Calculated properties

According to r²SCAN, a Ga atom (bonded to 4 O; 3.58 Å from the defect) at an O vacancy holding two H (charge 0; as two H on metals; the missing O was bonded to 1 In and 2 Ga; nearest metals Ga at 1.6 Å, Ga at 2.1 Å, In at 2.4 Å, Ga at 3.2 Å and Ga at 3.6 Å) in amorphous In-Ga oxide (In:Ga = 1:5) (remark: such values missed their lab check; a learned potential made the glass) has a ⁷¹Ga quadrupole coupling C_Q (eQV_zz/h) of 21.8 MHz and an EFG tensor asymmetry of 0.48.
At the r²SCAN level, a Ga atom (with a share of the trapped electrons; neighbours O at 1.86, 1.94 and 1.94 Å; nearest metal Ga at 2.54 Å; 4.01 Å from the defect) at interstitial H (charge -1; as a hydroxyl; nearest metals Ga at 2.3 Å, Ga at 2.3 Å, Zn at 3.0 Å, Ga at 3.0 Å and Ga at 3.1 Å) in amorphous ternary oxide containing gallium and zinc in a mole ratio of 5 to 1 (remark: such values missed their lab check; a learned potential made the glass; the structure isn't a minimum in HSE06; metals trap two of the electrons) shows a ⁷¹Ga quadrupole coupling C_Q (eQV_zz/h) of -24.5 MHz and an EFG tensor asymmetry of 0.54.
At the LAK on r2SCAN geometries level, a Ga atom (bonded to 5 O; to 4 O without the defect; 3.62 Å from the defect) at an O vacancy (charge +2; the missing O was bonded to 2 Ga and 1 Zn; nearest metals Ga at 1.9 Å, Ga at 2.0 Å, Zn at 2.0 Å, Zn at 3.2 Å and Ga at 3.3 Å) in amorphous Ga-Zn oxide (Ga:Zn = 2:1) (remark: such values missed their lab check; a learned potential made the glass; includes a lasting rearrangement of the glass) shows a ⁷¹Ga quadrupole coupling C_Q (eQV_zz/h) of 12.8 MHz.
According to r²SCAN, a Ga atom (bonded to 4 O; 3.31 Å from the defect) at interstitial H (charge -1; as H on metal; nearest metals Ga at 1.6 Å, Ga at 1.8 Å, Zn at 2.8 Å, Ga at 3.1 Å and In at 3.2 Å) in amorphous In-Ga-Zn oxide (In:Ga:Zn = 1:4:1) (remark: such values missed their lab check; a learned potential made the glass; usually not the lowest form at this charge) has a ⁷¹Ga quadrupole coupling C_Q (eQV_zz/h) of -14.7 MHz and an EFG tensor asymmetry of 0.64.
According to r²SCAN, a Ga atom (bonded to 4 O; to 5 O without the defect; 2.36 Å from the defect) at an O vacancy holding two H (charge +2; as one H on metal and a hydroxyl; the missing O was bonded to 3 In and 1 Ga; nearest metals In at 2.1 Å, In at 2.2 Å, Ga at 2.4 Å, In at 2.4 Å and Ga at 3.7 Å) in a-InGaZnO (In:Ga:Zn = 3:2:1) (remark: such values missed their lab check; a learned potential made the glass) has a ⁷¹Ga quadrupole coupling C_Q (eQV_zz/h) of 17.5 MHz and an EFG tensor asymmetry of 0.64.
At the HSE06 on r2SCAN geometries level, a Ga atom (bonded to 5 O; 3.43 Å from the defect) at an O vacancy holding two H (charge +2; as one H on metal and a hydroxyl; the missing O was bonded to 1 In, 2 Ga and 1 Zn; nearest metals Ga at 1.8 Å, Ga at 2.3 Å, In at 2.4 Å, Zn at 2.8 Å and Ga at 3.4 Å) in a-InGaZnO (In:Ga:Zn = 2:3:1) (remark: such values missed their lab check; a learned potential made the glass; the sign means little, as η is near 1) shows a ⁷¹Ga quadrupole coupling C_Q (eQV_zz/h) of 14.2 MHz.
At the HSE06 on r2SCAN geometries level, a Ga atom (neighbours O at 1.81, 1.83 and 1.88 Å; H at 1.60 Å; nearest metal Zn at 2.89 Å; 1.53 Å from the defect) at an O vacancy holding two H (charge +2; as one H on metal and a hydroxyl; the missing O was bonded to 2 Ga and 1 Zn; nearest metals Ga at 1.5 Å, Zn at 2.4 Å, Ga at 2.5 Å, Zn at 3.1 Å and Zn at 3.3 Å) in amorphous ternary oxide containing gallium and zinc in a mole ratio of 1 to 1 (remark: such values missed their lab check; a learned potential made the glass) shows a ⁷¹Ga quadrupole coupling C_Q (eQV_zz/h) of -10.8 MHz and an EFG tensor asymmetry of 0.77.
According to r2SCAN with semicore states, a Ga atom (bonded to 4 O at 1.84 to 1.89 Å) (the higher in coupling of 2 such) in amorphous ternary oxide containing indium and gallium in a mole ratio of 1 to 2 (defect-free, melt-quenched sample 4) (remark: such values missed their lab check; a learned potential made the glass) has a ⁷¹Ga quadrupole coupling C_Q (eQV_zz/h) of 25.1 MHz.
At the LAK on r2SCAN geometries level, a Ga atom (bonded to 5 O at 1.82 to 2.21 Å) in Ga2O3 with an amorphous structure (defect-free, melt-quenched sample 7) (remark: such values missed their lab check; a learned potential made the glass; the sign means little, as η is near 1) shows a ⁷¹Ga quadrupole coupling C_Q (eQV_zz/h) of 15.8 MHz.
According to LAK on r2SCAN geometries, a Ga atom (bonded to 4 O; 3.34 Å from the defect) at interstitial H (charge -1; as H on metal; nearest metals Ga at 1.6 Å, In at 2.8 Å, In at 3.1 Å, In at 3.3 Å and Ga at 3.3 Å) in a-InGaZnO (In:Ga:Zn = 4:1:1) (remark: such values missed their lab check; a learned potential made the glass; usually not the lowest form at this charge) has a ⁷¹Ga quadrupole coupling C_Q (eQV_zz/h) of -25.9 MHz.
At the r²SCAN level, a Ga atom (neighbours O at 1.80, 1.82 and 1.86 Å; H at 1.69 Å; nearest metal Ga at 3.15 Å; 1.69 Å from the defect) at an O vacancy with one H 3.2 Å away (charge -1; as H on metal; the missing O was bonded to 3 In and 1 Ga; the metals nearest to the vacant site are Zn at 1.4 Å, In at 1.8 Å, In at 2.3 Å, Ga at 3.0 Å and Ga at 3.5 Å) in amorphous InGaZnO4 of low density (5.53 g/cm³) (remark: such values missed their lab check; a learned potential made the glass; metals trap two of the electrons, and in HSE06 such forms are almost never as stable as charge +1; includes a lasting rearrangement of the glass) shows a ⁷¹Ga quadrupole coupling C_Q (eQV_zz/h) of -20.3 MHz and an EFG tensor asymmetry of 0.76.